DFT results

Ba4Co6F19 [C2]; r2SCAN+U; heat capacity per unit mass at constant volume and 298 K 0.509 kJ/(kg K)
LiNbO3-type magnesium metastannate, electron carriers; r2SCAN with spin–orbit coupling; S (900 K, doping 1e+18 cm⁻³) -494 μV K⁻¹; S (900 K, doping 1e+19 cm⁻³) -299 μV K⁻¹; S (900 K, doping 1e+20 cm⁻³) -126 μV K⁻¹
Ag2AlBS4 [I-4]; r2SCAN; Fröhlich-model mass m* of valence-band holes 1.0 m_0; Fröhlich effective mass for electrons 0.26 m_0
SrAg2S2 [P-3m1]; r2SCAN; ν of the strongest IR band 176 cm⁻¹; infrared intensity IIR of the strongest IR-active phonon 863 km/mol; total integrated IR intensity 1373 km/mol; maximum polar LO phonon wavenumber 256 cm⁻¹
AgTaF6 [P42/mcm], electrons; HSE06 with spin–orbit coupling (remark: The electrons are so heavy that they may hop rather than move in bands, which the calculation assumes); S (600 K, doping 1e+18 cm⁻³) -792 μV K⁻¹; S (600 K, doping 1e+19 cm⁻³) -594 μV K⁻¹; S (600 K, doping 1e+20 cm⁻³) -397 μV K⁻¹; S (600 K, doping 1e+21 cm⁻³) -209 μV K⁻¹
FeV2O6 [C2/c]; r2SCAN+U; total magnetic moment per atom 0.0 μ_B/atom
CaSeF6 [R-3], valence-band holes; HSE06 with spin–orbit coupling; S (900 K, doping 1e+18 cm⁻³) 818 μV K⁻¹; S (900 K, doping 1e+19 cm⁻³) 620 μV K⁻¹; S (900 K, doping 1e+20 cm⁻³) 421 μV K⁻¹; S (900 K, doping 1e+21 cm⁻³) 221 μV K⁻¹
SrGe(PO4)2 [C2/c], at 600 K; r2SCAN; 50% quantile of the κL-weighted phonon frequency distribution for a 100 nm grain size 81 cm⁻¹; 90% quantile of the κL-weighted phonon frequency distribution for a 100 nm grain size 453 cm⁻¹
Zr2Ni2InSb [I-42d], electrons; r2SCAN with spin–orbit coupling (remark: The undoped crystal's own electrons and holes change the coefficient by 10 μV/K or more up to 10¹⁸ per cm³ at 600 K and up to 10¹⁹ at 900 K, and the second set's often at heavier doping and lower temperature too. Those values hang on the gap, and on giving electrons and holes the same relaxation time. HSE06 gives these bands a gap of 0.58 eV); S (300 K, doping 1e+18 cm⁻³) -573 μV K⁻¹; S (300 K, doping 1e+19 cm⁻³) -376 μV K⁻¹; S (300 K, doping 1e+20 cm⁻³) -186 μV K⁻¹; S (300 K, doping 1e+21 cm⁻³) -47 μV K⁻¹
Cd4Al6MoO16 [I-43m], electron carriers; HSE06 with spin–orbit coupling; S (900 K, doping 1e+18 cm⁻³) -552 μV K⁻¹; S (900 K, doping 1e+19 cm⁻³) -354 μV K⁻¹; S (900 K, doping 1e+20 cm⁻³) -170 μV K⁻¹
cobalt monoxide [R-3m], at 300 K; r2SCAN+U; lattice thermal conductivity κL in the a direction 18 W/m-K; phonon thermal conductivity along b 18 W/m-K; lattice thermal conductivity along the c axis 26 W/m-K
dimer-phase cesium antimony iodide; r2SCAN+rVV10; F_vib including zero-point energy at 50 K 8 meV atom⁻¹; F_vib including zero-point energy at 100 K -6 meV atom⁻¹; F_vib including zero-point energy at 200 K -49 meV atom⁻¹; F_vib including zero-point energy at 298 K -105 meV atom⁻¹; F_vib including zero-point energy at 600 K -321 meV atom⁻¹; F_vib including zero-point energy at 1000 K -667 meV atom⁻¹
triclinic strontium pyrovanadate; r2SCAN; V–O nearest-neighbor distance 1.66 Å; Sr–O nearest-neighbor distance 2.48 Å
Cr2Te2BrCl [Pmm2]; r2SCAN+rVV10; avg. on-site spring constant k of Cr 140 N/m; avg. on-site spring constant k of Te 115 N/m; avg. on-site spring constant k of Br 74 N/m; avg. on-site spring constant k of Cl 71 N/m
AuSiP [R3m]; r2SCAN; powder SHG coefficient 20.9 pm/V; maximum second-order NLO coefficient d for co-polarized fundamental and SH waves 47.9 pm/V; Miller coefficient 0.015 pm/V
thallium(I) periodate [I4_1/a], valence-band holes; r2SCAN with spin–orbit coupling; S (600 K, doping 1e+18 cm⁻³) 793 μV K⁻¹; S (600 K, doping 1e+19 cm⁻³) 594 μV K⁻¹; S (600 K, doping 1e+20 cm⁻³) 396 μV K⁻¹; S (600 K, doping 1e+21 cm⁻³) 194 μV K⁻¹